Calculated properties

When Sc4CoRu (No. 97) is calculated with r2SCAN, the elastic constant (C11) is 142 GPa, the elastic constant (C12) is 80.4 GPa, the elastic constant (C13) is 46.3 GPa, the elastic constant (C33) is 165 GPa, the elastic constant (C44) is 8.6 GPa and the elastic constant (C66) is 38.6 GPa.
We ran r2SCAN on ZrTi2Ni2Pd2As4 (Pm) and found that its resistivity times mean free path along worst axis is 171 ×10⁻¹⁶ Ω m².
When AuPb3 (No. 121) is calculated with r2SCAN, the states at the Fermi level is 0.45 per eV per atom.
When YRhO3 (Pnma) is calculated with r2SCAN, the mean electron effective mass is 2.90 electron masses.
When Ni5Pt2 (No. 15) is calculated with r2SCAN, the mean Bader charge (Ni) is 0.23 e and the mean Bader charge (Pt) is -0.57 e.
When SrAg4 (I4/mmm) is calculated with r2SCAN (remark: metallic, and in good metals electrons carry most of the heat), the electronic thermal conductivity by Wiedemann Franz at 300 K (PBEsol) is 61 W/(m K), the bulk over shear modulus is 4.70, the longitudinal sound speed is 3.15 km/s, the transverse sound speed is 1.28 km/s, the mean sound speed is 1.45 km/s, the Debye temperature is 152 K and the minimum lattice thermal conductivity is 0.39 W/(m K).
When Zn2SiO4-V (No. 74) is calculated with HSE06, the calculated band gap is 4.2 eV. In the lab, Zn2SiO4 (willemite, R-3) shows a band gap of 5.4 eV.
When K3Bi5Cu2S10 (No. 58) is calculated with r²SCAN+rVV10, the distance to the next valence band is 0.00 eV.